Crystal  Method  Remark  n-SBH [eV]  p-SBH [eV]
NbSe2(0001) (P63/mmc)/CuPN2(100) (I-42d) contact  r2SCAN+rVV10 with HSE06 band edges  this method failed a lab check: a barrier's change between two metals on one substrate  2.17  1.12
P63mc Ru7B3(10-10) on I4/mmm Ba4As2O(001)  r2SCAN+rVV10 with HSE06 band edges  this method failed a lab check: a barrier's change between two metals on one substrate  0.0809  1.05